We ran rev-vdW-DF2 on WSn3S2Se6 in P2/m, monoclinic and found that its mean distance from the W site to its 6 nearest neighbours is 2.566 Å.
We ran r²SCAN+D3(BJ) on Nb2WSe6 in C2/m and found that its mean distance from the W site to its 6 nearest neighbours is 2.596 Å.
We ran r²SCAN+D3(BJ) on TaW3S4Te4 in Pm, monoclinic and found that its mean distance from the W site to its 6 nearest neighbours is 2.574 Å.
We ran rVV10 on WPt3S8 in C2/m, monoclinic and found that its mean distance from the W site to its 6 nearest neighbours is 2.456 Å.